First-principles data

MgPd14Bi in P4/mmm by r²SCAN → number of 4d electrons per palladium atom in filled states 9.3, centre of gravity of the occupied Pd 4d states with respect to the Fermi energy -2.47 eV, number of 6s electrons per bismuth atom in filled states 1.6, centre of gravity of the occupied Bi 6s states with respect to the Fermi energy -11.69 eV, number of 6p electrons per bismuth atom in filled states 2.9, centre of gravity of the occupied Bi 6p states with respect to the Fermi energy -4.73 eV
cubic BaCu13 in Fm-3c by r²SCAN → reflectance at a wavelength of 450 nm 55 %, reflectance at a wavelength of 550 nm 62 %, reflectance at a wavelength of 633 nm 65 %, reflectance at a wavelength of 650 nm 65 %
AuSi in Cmcm by r²SCAN → optical dielectric constant (real part, 633 nm) 15, Im(ε) at 633 nm 16
Rb3NaIr2O9 in P63/mmc by r²SCAN → absolute value of the spin moment μS at the Ir site (SOC included) 0.57 μB
orthorhombic Ti12Zn3Sb in Pmmm by r²SCAN → Ti 3d partial density of states at the Fermi level per eV per Ti atom 0.84, Zn 3d partial density of states at the Fermi level per eV per Zn atom 0.020, Sb 5s partial density of states at the Fermi level per eV per Sb atom 0.013, Sb 5p partial density of states at the Fermi level per eV per Sb atom 0.13
tetragonal Sr3Sn4Bi in I4/mcm by r²SCAN → minimum Sn–Sn interatomic distance 2.98 Å, closest Sr–Bi contact distance 3.22 Å
NbCr2B2 in I4/mmm by r²SCAN (remark: elastically unstable) → density ρ 7.10 g/cm³
InGa3 in P63/mmc by r²SCAN → average Bader volume of In 22.4 Å^3, average Bader volume of Ga 19.6 Å^3
marcasite chromium diantimonide by r²SCAN → ρλ along the worst axis 128 ×10⁻¹⁶ Ω m²
monoclinic Ta10Nb in C2/m by r²SCAN → ρλ along the worst axis 6.16 ×10⁻¹⁶ Ω m²
tetragonal Ca2Ir5InSi2 in P4/mbm by r²SCAN → interband ε2 at 0.5 eV 58, interband ε2 at 0.75 eV 47, interband ε2 at 1 eV 42, interband ε2 at 1.25 eV 27, interband ε2 at 1.5 eV 21, interband ε2 at 2 eV 18
triclinic copper(II) tantalate in P-1 by r2SCAN+U → average spin moment per Cu atom including induced moments 1 μB
monoclinic Na2Li2CeO4 in C2/m by r²SCAN → closest Li–O contact distance 1.90 Å, closest Ce–O contact distance 2.19 Å, closest Na–O contact distance 2.43 Å
rhombohedral CaAu2Ga in R-3m by r²SCAN → T_lum (film thickness 10 nm) 53 %, hyperbolic spectral bandwidth Δ(ħω) 0.00 eV, average interband ε₂ between 800 and 2500 nm 18
orthorhombic CoNi2Pt in Pmm2 by r²SCAN → calculated E_gap 0.00 eV
orthorhombic Y3Rh3Ga8 in Immm by r²SCAN → average interband ε₂ between 800 and 2500 nm 34
Ir2Pt in P-3m1 by r²SCAN → optical dielectric constant (real part, 633 nm) -27, Im(ε) at 633 nm 28
tetragonal ScZr2Ru in P4mm by r²SCAN → reflectance at a wavelength of 450 nm 51 %, reflectance at a wavelength of 550 nm 47 %, reflectance at a wavelength of 633 nm 54 %, reflectance at a wavelength of 650 nm 55 %
orthorhombic Ni2RhZn3 in Cmmm by r²SCAN → unscreened plasma energy of the conduction electrons 5.02 eV, smallest principal Drude plasma energy ħω_p 4.52 eV, energy of the lowest plasmon mode 13.95 eV, plasmonic figure of merit −ε′/ε″ at 633 nm 0.31, total solar absorptance of an opaque surface 39 %, T_lum (film thickness 10 nm) 27 %
rhombohedral BaPb2Ti2O7 in R32 by r²SCAN → mh* (ab plane) 1.5 m₀, hole effective mass along c 2.0 m₀
hexagonal Sc4CuC2Bi in P-6m2 by r²SCAN → formation energy -0.56 eV atom⁻¹
monoclinic Sc6Te3Se2S in C2/m by r²SCAN → electric field gradient Vzz at Se -3.43 ×10²¹ V/m², EFG asymmetry (Se) 0.06, electric field gradient Vzz at S -0.50 ×10²¹ V/m², EFG asymmetry (S) 0.43, S quadrupolar coupling constant CQ (absolute value) 0.832 MHz, highest S NQR frequency 0.429 MHz
monoclinic Sr3Cr2O8 in C2 by HSE06 → calculated E_gap 2.28 eV
triclinic C16H18Cl2N2Pd in P-1 by HSE06 → calculated E_gap 3.38 eV